Simulation summary

1. reduced-density amorphous InGaZnO4 (ρ = 5.24 g cm⁻³), O atom (bonded to 3 In; to 4 In without the defect; 3.01 Å from the defect) at an O vacancy holding one H (charge -1; as H on metal; the missing O was bonded to 2 In and 1 Ga; nearest metals Ga at 1.8 Å, In at 2.2 Å, In at 2.5 Å, Ga at 3.2 Å and In at 3.5 Å): HSE06 on r2SCAN geometries (remark: such values missed their lab check; a learned potential made the glass; metals trap two of the electrons, and in HSE06 such forms are almost never as stable as charge +1; includes a lasting rearrangement of the glass) C_Q (e²qQ/h) of ¹⁷O 5.70 MHz
2. H-Si(111) surface with each top Si atom singly terminated, etch step (*Si)SiH2Cl → *SiCl + SiH2(g) (SiH2 leaving), 1.15 nm² cell: HSE06-D3(BJ)//r2SCAN+rVV10 with a CCSD(T) cluster correction (remark: r2SCAN+rVV10 missed its lab check on barriers; a lower path may exist; the products lie above the transition state; the saddle covers only part of the step; the saddle may be that of another motion) activation barrier 2.32 eV, overall reaction barrier, taken as the greatest climb from any state to a later one on the energy profile including desorption 2.78 eV
3. the gas-phase dissociation Mo(MeCp)(NO) → Mo(MeCp) + NO: B2GP-PLYP-D3(BJ)//ωB97X-D3(BJ) (remark: not checked against measurements; a ground state's spin is unsure; spin-contaminated) BDE at 0 K 3.35 eV
4. hydroxylated m-ZrO2(-111) with 4.5 bridging OH/nm², reaction MoCl5 → MoCl4* + Cl* at a full inhibitor layer of aniline (bound by aniline + OH* → C6H6N* + H2O; 2.3 per nm²), 1.33 nm² cell: r2SCAN+rVV10 (remark: an unconfirmed saddle; other bonds change too) atoms-in-molecules (AIM) charge of the reacting Zr atom at the transition state 2.69 e, atoms-in-molecules (AIM) charge of the reacting O atom at the transition state -0.82 e, atoms-in-molecules (AIM) charge of the reacting Mo atom at the transition state 2.17 e, atoms-in-molecules (AIM) charge of the reacting Cl atom at the transition state -0.72 e
5. HF + Ge(GeH3)4 → GeF(GeH3)3 + GeH4 (in water), undissociated molecules at 1 mol/L in pure water, no explicit solvent: LC-ωPBE-D3(BJ)/SMD//B3LYP-D4 (remark: checked against only a few measurements; the continuum hydrates HF too weakly) Gibbs free energy of reaction at 25 °C -2.8 kJ mol⁻¹
6. clean Co(0001), MoCl5 adsorbed on a full inhibitor layer of acetylacetone (enol) (bound by Hacac → C5H7O2* + ½ H2; 2.7 per nm²), less one molecule per cell,, 1.47 nm² cell: optB88-vdW//r2SCAN+rVV10 (remark: not checked against measurements; the inhibitors move aside, over an unknown barrier) non-dissociative adsorption energy (negative if bound) -4.32 eV
7. Al-site Si at the [001] symmetric tilt Σ5 (310) boundary in the L1₂ intermetallic Al3Sc, one solute atom per 1.06 nm²: RPBE (remark: not checked against measurements) segregation energy at the most stable site, relative to a substitutional site in bulk Al3Sc (negative = favorable segregation) -0.50 eV
8. clean GaN(10-10), neutral Si atom on Ga's site, 1.32 nm² cell: r2SCAN+rVV10 (remark: this method missed its lab check; the reference has a trapped carrier, so it depends on that one's depth) surface segregation energy from the 6th atomic layer, negative if favorable -0.27 eV, E(layer 2) − E(layer 6) -1.18 eV, ΔE_seg from layer 6 to layer 3, negative when the atom prefers layer 3 -0.23 eV, energy change on moving the atom from the sixth to the fourth layer -0.34 eV
9. displacement of H2O from [ZrCl5(H2O)]⁻ by Cl⁻ to form [ZrCl6]²⁻ in water: ωB97M-V/SMD//B3LYP-D4 with 12 explicit outer waters (remark: this method missed its lab check; the method's mean absolute error on like measurements is 1.8 log units) base-10 logarithm of the binding constant K at 25 °C -5.7, standard reaction free energy ΔG° at 25 °C 32.7 kJ mol⁻¹
10. O3* → O2* + O* on Pt(111): r2SCAN+rVV10//rev-vdW-DF2 (remark: the same calculation in rev-vdW-DF2 missed its lab check; it probably has a faster way to split) activation energy (Ea) relative to the adsorbed reactant state 0.06 eV, apparent activation energy relative to the gas-phase reactant -2.21 eV
11. a-In–Ga–Zn–O with cation ratio In:Ga:Zn = 5:1:6, O atom (neighbours In at 2.10 Å (which has 4 O), Zn at 2.14 Å (5 O), In at 2.16 Å (5 O), Zn at 2.24 Å (5 O)), defect-free, quenched sample 2, 1 eV broadening, energy scale calibrated to ZnO's measured peak: LAK with a full core hole on r2SCAN geometries (remark: not checked against measurements; a learned potential made the glass) oxygen K-edge photoabsorption cross section at peak 1 of 2 1.01 Mb, cross section at the 2nd of 2 maxima in the O K-edge NEXAFS 0.78 Mb
12. elementary step H2* + Cl* ⟶ HCl* + H* on Cl-precovered Mo(110) at 8.9 Cl per nm², 1.12 nm² cell: r2SCAN+rVV10//rev-vdW-DF2 (remark: the same calculation in rev-vdW-DF2 missed its lab check on clean surfaces' barriers; the barrier may be too high, as the path starts above the reactants' lowest state; the layer rearranges into a higher form than its reference, and a lower one may exist) activation barrier with respect to the separately adsorbed reactants 1.18 eV